Calculated properties

r²SCAN+rVV10 run on amorphous SiO2 with 4.1 OH per nm², inhibitor layer of butanethiol (bound by BuSH + OH* → C4H9S* + H2O), 1.45 nm² cell (remark: this method missed its lab check on layers' densities and losses; one patch of a glass that a learned potential made; the full layer is unfavourable at 200 °C and 100 Pa; the slab has a lower form; this layer may not form) finished: reaction energy per added molecule (from 2.8 to 3.4 per nm²) = 0.73 eV, reaction energy per added molecule (from 3.4 to 4.1 per nm²) = 1.15 eV